First-principles data

According to DFT (PBEsol), Pca2₁ Hf₀.₅Zr₀.₅O₂ ((111) film, equibiaxial strain 0%, one SQS realization, cell contents Hf₁₆Zr₁₆O₆₄) (remark: not checked against measurements) has a mean static dielectric constant at fixed strain of 24.2, an out-of-plane static dielectric constant at fixed strain of 24.3, a tr(ε_∞)/3 of 5.33, a static dielectric constant for E ∥ a (long axis), clamped cell of 21.3, an ε_22(0), electronic plus ionic, at fixed strain of 26.8 and a static dielectric constant along the polar c axis at fixed strain of 24.6.